- Cd₆SeS₅ (space group P6̄2m): DFT-PBEsol V/N 20.4 Å³ per atom